First-principles data

Ca₃CoAl₄O₁₀ in Pca2₁, No. 29 by r²SCAN+U → average QTAIM atomic volume of Ca 12.4 Å^3, average QTAIM atomic volume of Co 11.4 Å^3, average QTAIM atomic volume of Al 3.5 Å^3, average QTAIM atomic volume of O 16.7 Å^3
ZrPtAl₅ in P4/mmm, No. 123 by DFT (r2SCAN) → average QTAIM atomic volume of Zr 16.3 Å^3, average QTAIM atomic volume of Pt 38.2 Å^3, average QTAIM atomic volume of Al 13.1 Å^3